Compound & Space group & System & Theory & Remark & Highest zone-center phonon frequency [cm⁻¹] \\
\hline
KCo$_{2}$In$_{9}$ & P6/mmm & at 2 GPa & GGA-PBE & without LO-TO splitting & 256 \\